Simulation summary

With PBE, we obtain for Hf2TaNbV8 (space group R3m) a formation energy referenced to the R-3m phases of HfTaV4 and HfNbV4 of 0.454 meV atom⁻¹.